Calculated properties

HSE06 on r2SCAN+rVV10 geometries gives a bilayer of H-WSeTe (Te-W-Se from the bottom) on H-WSeTe (Se-W-Te from the bottom) in AbA BcB stacking (sites labeled bottom to top, uppercase for anions and lowercase for cations) (remark: not checked against measurements) an energy separation of the two uppermost valence bands at the K point of 43 meV and a difference in mean electrostatic potential at the atomic sites (upper layer minus lower) of -26.0 mV.
r2SCAN-D4//ωB97X-D3(BJ) predicts that the gas-phase dissociative electron attachment e⁻ + CrO2(OH)(OiPr) → CrO2(OH)⁻ + OiPr (remark: not checked against measurements; the double hybrid and the other functionals disagree) has a thermochemical onset at 0 K of 1.18 eV.
rev-vdW-DF2 predicts that the reaction Hf(N(CH3)2)(NH3)(Cp)* → Hf(HN(CH3)2)(NH2)(Cp)* on Hf/N-terminated HfN(100) (remark: this method puts whole depositions too far uphill) has a ΔrE for separately adsorbed species of -0.18 eV.
r²SCAN gives mercury on the aluminum site in α-Al2O3 (spin magnetic moments of 1 and 2 μB in charge states +2 and +1, respectively) (remark: one charge would lose its carrier to a band; such energies were too low in their lab check) an Eem for electron capture at q = +2 (vertical, if radiative) of 6.44 eV and an E_opt (vertical), hole photoionization to the valence band from charge +2 of 0.71 eV.
HSE06 + transition-state theory with r2SCAN prefactors predicts that fluorine interstitial in melt-quenched amorphous InGaZnO4 (270 K/ps) (mean of the values at the individual sites) (remark: a learned potential made the glass; not checked against measurements; a lower hop is often missed; one hop doesn't show how mobile it is) has a log10 of the lowest-barrier F jump rate, s⁻¹, charge state -1, T = 100 °C of 0.1, a log10 of the lowest-barrier F jump rate, s⁻¹, charge state -1, T = 250 °C of 3.8 and a log10 of the lowest-barrier F jump rate, s⁻¹, charge state -1, T = 400 °C of 5.8.
RPBE predicts that a single Mo adatom on two layers of pseudomorphic Mo on Ru(0001) (remark: the same calculation in r2SCAN+rVV10 missed its lab check on metal adatoms; the adatom is partly embedded, or the surface buckles under it; the added element's arrangement is assumed) has an adatom binding energy relative to the free atom (negative = bound) of -4.430 eV.
HSE06 predicts that barium on the hafnium site paired with carbon on the oxygen site in monoclinic HfO2 (P2_1/c) (charge +1, spin 1/2, on the O site with 3 Hf at a mean 2.08 Å, about C1 symmetry, nucleus: Ba with 8 O at 2.37 to 3.33 Å, part of the defect, 3.08 Å from the atom with the most spin) (remark: this charge is never the stable one; the isotropic part lacks core polarization) has a principal ¹³⁷Ba hyperfine value (smallest in size) of 5.76 MHz, a principal ¹³⁷Ba hyperfine value (middle in size) of 6.16 MHz and a principal ¹³⁷Ba hyperfine value (largest in size) of 23.7 MHz.
PBEsol on r2SCAN geometries gives yttrium on the tantalum site in hexagonal TaSi2 (P6_222) (remark: not checked against measurements) an Y impurity formation energy, referenced to bulk Y and bulk Ta of 1.36 eV.
rev-vdW-DF2 gives an ordered monolayer of the carboxylic acid C12H25NO2 (R-COOH → RCOO* + ½ H2, R = 11-aminoundecyl) on bare Rh(111) (4.6 molecules per nm², 2 per cell) (remark: this kind of calculation missed its lab check; such tilts were far too large) a mean polar angle of the tail axes w.r.t. the surface normal of 37.5 °.
HSE06 ΔSCF on r2SCAN+rVV10 geometries predicts that a C atom (in C4H10AlO; bonded to H, O and 2 C) of the adsorbed product of the step O-H* + AlMe2(OiPr) → O-AlMe(OiPr)* + CH4 on hydroxylated wurtzite ZnO(10-10), with 3.0 terminal OH, 3.0 bridging OH and 3.0 H2O per nm² (coverage 0.75 per nm²) (remark: not checked against measurements; the product may have lower forms) has a ΔBE(C 1s) vs. C bonded to H, O and 2 C in AlMe2(OiPr)(g) of -0.88 eV.
HISS gives interstitial H near the Al2SiO5/GaN(0001) interface (a-Al2SiO5/GaN(0001) (Ga face) interface 1, 5.0 Å into the a-Al2SiO5, 1 O bonded at q = +1, 1 Si bonded at q = -1) (remark: one site in one model; the same calculation in HSE06 missed its lab check) a Fermi level position above the GaN VBM where the stable charge state changes between +1 and -1 of 3.72 eV.
rev-vdW-DF2 predicts that Si2Cl6 on Si-terminated CoSi2(111) with 8.1 Cl atoms per nm² preadsorbed (in-plane cell area 1.12 nm²) (remark: this method missed its lab check on clean surfaces; the surface itself rearranges) has an adsorption energy, with more negative values meaning stronger binding of -0.34 eV and a shift in adsorption energy vs. the clean surface (positive if weaker) of 0.15 eV.
RPBE//r2SCAN+rVV10 gives the etch step (*O)3SiF + HF(g) + NH3(g) → (*O)2SiF2 + *OH + NH3(g) (HF breaking the Si-O back bond, with NH3 as the proton's relay) on amorphous SiO2 with 1.4 free OH per nm² (at the Si that starts bonded to F at 1.58, O at 1.62, O at 1.64 and O at 1.66 Å, whose 1.66 Å bond breaks, 1.45 nm² cell) (remark: not checked against measurements; one patch of a glass that a learned potential made; one site of one small amorphous model; other bonds change too; the surface is metastable, as it has a lower form) a reaction energy ΔEr (free reactants → free products) of -1.22 eV and an energy required to desorb the volatile reaction product of 0.25 eV.
ωB97M-V/SMD//B3LYP-D4 predicts that the first transition state for Al–P bond cleavage in Al(OH)2(H2O)-PH2 (AlP cluster model) by H3PO4 in water (3 further explicit waters, etchant at 1 mol/L, a path on which the metal first binds the new group; at this point: Al-O forms and H transfer) has an Al–P(leaving group) Wiberg bond index of 0.82, an intrinsic atomic orbital (IAO) charge on the Al center of 1.30 e, an IAO charge on the leaving P of -0.36 e and an Al-O WBO (bond being formed) of 0.24.
r²SCAN gives a Zn atom (bonded to 4 O; 2.70 Å from the defect) at interstitial H (charge -1; as H on metal; nearest metals In at 1.9 Å, In at 2.0 Å, Zn at 2.7 Å, Ga at 2.9 Å and In at 3.4 Å) in amorphous In-Ga-Zn oxide (In:Ga:Zn = 3:1:1) (remark: such values missed their lab check; a learned potential made the glass; usually not the lowest form at this charge) a ⁶⁷Zn NQCC (C_Q) of 26.6 MHz and a ηQ of 0.80.
r2SCAN on HSE06 geometries gives aluminum on the titanium site paired with nitrogen on the oxygen site in anatase (TiO2) (charge +1, spin 1/2, about Cs symmetry, nucleus: O with 1 Al at 1.89 Å and 2 Ti at 1.90 to 1.96 Å, 2.66 Å from the atom with the most spin, mean of 2 alike) (remark: in a test radical the isotropic part was over 25% off the all-electron value) a ¹⁷O isotropic hyperfine coupling constant of -11.3 MHz and a ¹⁷O dipolar hyperfine coupling T (A∥ = a_iso + 2T) of -2.25 MHz.